First-principles data

PtCu (P6_3/mmc), (0001) facet / RPBE / E_ads(H) from RPBE: -0.21 eV / RPBE adsorption energy of CO: -0.95 eV / RPBE ΔΔE_ads (H − CO): 0.74 eV
BaCu4Se3 (P4/mmm) / DFT (r2SCAN) / bulk modulus B_0: 69 GPa
nickel(II) aluminate (Pnma) / r2SCAN+U / V/N: 9.7 Å³ per atom
CuZn14InS16 (I-42m) / r2SCANh / calculated band-gap energy: 2.29 eV
Rb2PtSe2 (Immm), (110) facet / r2SCAN+rVV10 / ionization potential: 2.98 eV
ZrMo3O8 (P3m1) / DFT (r2SCAN) / electron self-trapping energy: 0.06 eV / self-trapped electron level depth: 0.61 eV
ZnIn2SnN4 (I-42m), (111) facet / r2SCAN+rVV10 / surface energy per unit area: 2.05 J/m2
LiAgGaAlS4 (I-4), P_S center / r2SCAN, against HSE06's band edges / acceptor CTL w.r.t. VBM: 1.60 eV / deepest defect level measured from the nearest band edge: 1.60 eV / acceptor-related emission peak energy: 1.61 eV / classical carrier capture barrier ΔE_b: 1.91 eV
chalcopyrite magnesium silicon arsenide (I-42d) / the study of doping limits (r2SCAN, against HSE06's band edges) / Fermi-level limit for hole doping, measured upward from the top of the valence band: 0.04 eV / n-type Fermi-level pinning position below the conduction band edge: 0.07 eV
Rb9Sc8O16 (P-6m2) / r2SCAN+rVV10 / heat of formation: -2.88 eV per atom
Ni6PtSi (Fm-3m) / DFT (r2SCAN) / theoretical density: 10.63 g/cm3 / energy above the convex hull of competing phases: 50 meV/atom / atomisation energy per atom: 4.98 eV per atom / total DOS at the Fermi energy: 0.65 per eV per atom
SbAsTe3 (C2/m) / hybrid DFT (HSE06) / calculated band-gap energy: 0.49 eV
WPt3 (C2/m), (001) surface / DFT (r2SCAN) / surface energy per unit area: 1.38 J/m2
SrPtF6 (R-3) / r2SCAN0 / calculated smallest direct gap: 6.35 eV / theoretical density: 5.13 g/cm3 / energy above the convex hull of competing phases: 28 meV/atom
BaLa2Ru2Ge2O (P4/nmm) / DFT (r2SCAN) / theoretical density: 7.22 g/cm3 / atomisation energy per atom: 5.35 eV per atom / total DOS at the Fermi energy: 0.605 per eV per atom
bismuth orthoborate (P2_13) / DFT (r2SCAN) / ion-clamped dielectric constant (r²SCAN): 4.06
B5C3N4 (R-3m) / DFT (r2SCAN) / V/N: 9.6 Å³ per atom
Ba4Ga6O13 (I-43m) / hybrid DFT (HSE06) / calculated smallest direct gap: 4.03 eV
Co2ScO2(BO3) (Pbam) / DFT (r2SCAN) / V/N: 10.1 Å³ per atom
calcium gadolinium aluminum oxide (Cmcm) / DFT (r2SCAN) / magnetic moment: 0.00 Bohr magnetons per atom
AgMn12Se12At (P1) / hybrid DFT (HSE06) / heat of formation: -0.97 eV per atom
GaRe3N6 (P6_322) / DFT (r2SCAN) / heat of formation: -0.16 eV per atom
HfTe6 (Cmcm) / r2SCAN+D4 / energy of exfoliation: 11.3 meV/Å^2
LuTiSi (P4/nmm) / DFT (r2SCAN) / calculated band-gap energy: 0.00 eV
Hf3BO (Pnma), (011) facet / DFT (r2SCAN) / work function: 3.81 eV
Ti9In4C6 (R-3m) / DFT (r2SCAN) / magnetic moment: 0.00 Bohr magnetons per atom
Y23ScFeSi7 (P1) / DFT (r2SCAN) / site magnetic moment (max.): 2.39 μ_B / saturation magnetisation μ_0M_s: 0.10 T / magnitude of the spin polarisation of the Fermi-level density of states: 23 % / energy of the lowest non-ferromagnetic order relative to the ferromagnetic state: 44 meV per magnetic atom
La8CuNi3O16 (C2/m) / r2SCAN+U / bulk modulus B_0: 134 GPa
X2-scandium monosilicate, (11-1) facet / DFT (r2SCAN) / surface energy per unit area: 1.20 J/m2
BiZn3O3F5 (P2/m) / r2SCAN+rVV10 / magnetic moment: 0.00 Bohr magnetons per atom
HoTi31C31H (C2/m) / DFT (r2SCAN) / V/N: 10.3 Å³ per atom
Ag3Sn2Si3P6 (I-43m) / r2SCAN+rVV10 / G: 40 GPa / Young's modulus: 103 GPa